First-principles data

a learned potential predicts that Rh₃SbTe (Pmc2₁) has an energy of the lowest competing structure found in a search relative to this crystal (both relaxed with a machine-learning potential, not DFT) of -29 meV/atom.